Computed values

1. MnCO3 in P2/c, #13: r²SCAN+U mean Bader charge on manganese atoms 1.62 e, mean Bader charge on carbon atoms 2.38 e, mean Bader charge on oxygen atoms -1.33 e
2. CaYAu2In4 in Amm2, #38: r2SCAN density of states at the Fermi energy including spin-orbit interaction 0.24 per eV per atom
3. Dy3CoGaS7 in P63: r2SCAN (remark: 4f levels left out) E_hull 26 meV per atom, ρ 5.72 g cm⁻³, M_tot (excl. 4f) 0.00 μB per formula unit
4. Na2CoMn2S6 in C2/m, #12: r2SCAN density of states at the Fermi energy 0.30 per eV per atom
5. KRhTeO6 in P312: r2SCAN formation energy from the elements -1.1 eV atom⁻¹
6. Zn2SiO4 in I-42m, #121: r2SCAN ab-plane effective electron mass 0.38 m₀, electron effective mass along the c axis 0.37 m₀
7. Rb2BeGeBr6 in R3, #146: r²SCAN+rVV10 magnitude of e²qQ/h at the Ge site 26.2 MHz, position of the highest-frequency peak in the germanium NQR spectrum 4.37 MHz
8. Rb2UNbO6 in Fm-3m: r²SCAN+U U-projected spin moment magnitude from a calculation with spin-orbit coupling 0.85 Bohr magnetons
9. SiO2 in Cc: r²SCAN+SOC r2SCAN+SOC band gap 6.35 eV [experimental value: SiO2 (phase not stated): band gap 9.0 eV (300 K)]
10. NaBiHgF6 in P3, #143: r2SCAN minimum sodium–fluorine bond distance d_min 2.29 Å, minimum bismuth–fluorine bond distance d_min 2.35 Å, minimum mercury–fluorine bond distance d_min 2.38 Å
11. Zr6IrIn in R-3, #148: r2SCAN real dielectric function ε_1(633 nm) -4.5, ε″(633 nm) 24
12. Ba3Bi2FeO9 in P-3m1: r²SCAN+U zz component of the Bi electric-field-gradient tensor in its principal axis system 1.29 ×10²¹ V/m², asymmetry parameter η of the Bi EFG tensor 0.06, magnitude of e²qQ/h at the Bi site 13.2 MHz, position of the highest-frequency peak in the bismuth NQR spectrum 2.20 MHz, zz component of the Fe electric-field-gradient tensor in its principal axis system 0.60 ×10²¹ V/m², asymmetry parameter η of the Fe EFG tensor 0.37
13. C30H24Cl2CuN4O2 in P-1, #2: r²SCAN+rVV10 average Bader volume of N 11.3 Å³, average Bader volume of H 6.5 Å³, average Bader volume of Cu 10.9 Å³, average Bader volume of C 10.3 Å³, average Bader volume of O 16.4 Å³, average Bader volume of Cl 32.6 Å³
14. NaHoCdCl6 in P-31c, #163: r²SCAN+rVV10 formation energy from the elements -2.2 eV atom⁻¹
15. Cs2CaPuCl6 in Fm-3m, #225: r²SCAN+U number of electrons in occupied 5p states per Cs atom 6.0, VBM-referenced center of mass of the occupied Cs 5p partial DOS -10.97 eV, number of electrons in occupied 6d states per Pu atom 1.0, VBM-referenced center of mass of the occupied Pu 6d partial DOS -6.17 eV, number of electrons in occupied 5f states per Pu atom 6.0, VBM-referenced center of mass of the occupied Pu 5f partial DOS -0.35 eV
16. Na2FeO3 in P-1: r²SCAN+U m_e* at 19° from [01−1] 4.2 m₀, m_e* at 5° from [101] 7.6 m₀, m_e* at 16° from [1−1−1] 20 m₀
17. La4SnBi2Se in P2/m, #10: r²SCAN+rVV10 elastic constant C46 17.7 GPa
18. LaThN2 in R-3m, #166: r2SCAN zz component of the La electric-field-gradient tensor in its principal axis system -6.57 ×10²¹ V/m², asymmetry parameter η of the La EFG tensor 0.00, magnitude of e²qQ/h at the La site 32.7 MHz, position of the highest-frequency peak in the lanthanum NQR spectrum 7.02 MHz, zz component of the Th electric-field-gradient tensor in its principal axis system 19.7 ×10²¹ V/m², asymmetry parameter η of the Th EFG tensor 0.00
19. CsBrF in I4/mmm: r²SCAN+rVV10 number of electrons in occupied 5p states per Cs atom 5.9, VBM-referenced center of mass of the occupied Cs 5p partial DOS -6.01 eV, number of electrons in occupied 4p states per Br atom 5.0, VBM-referenced center of mass of the occupied Br 4p partial DOS -1.75 eV, number of electrons in occupied 2p states per F atom 5.8, VBM-referenced center of mass of the occupied F 2p partial DOS -1.50 eV
20. C13H14AgF3N2O5S in P-1, #2: r²SCAN+rVV10 number of electrons in occupied 2p states per N atom 3.6, VBM-referenced center of mass of the occupied N 2p partial DOS -5.09 eV, number of electrons in occupied 1s states per H atom 0.7, VBM-referenced center of mass of the occupied H 1s partial DOS -6.03 eV, number of electrons in occupied 3p states per S atom 1.4, VBM-referenced center of mass of the occupied S 3p partial DOS -7.00 eV
21. SnWF6 in C2/c, #15: r²SCAN+U ⟨μ_spin(W)⟩ including induced moments 2 Bohr magnetons
22. Pr(NO3)(OH)2 in P21: r²SCAN+rVV10 formation energy from the elements -1.6 eV atom⁻¹
23. ZrPt in Cmcm: r2SCAN ε_2 at 0.5 eV excluding the intraband (Drude) term 55, ε_2 at 0.75 eV excluding the intraband (Drude) term 54, ε_2 at 1 eV excluding the intraband (Drude) term 43, ε_2 at 1.25 eV excluding the intraband (Drude) term 30, ε_2 at 1.5 eV excluding the intraband (Drude) term 23, ε_2 at 2 eV excluding the intraband (Drude) term 16
24. TaPt9Al2 in P4/mmm, #123: r2SCAN density of states at the Fermi energy 0.39 per eV per atom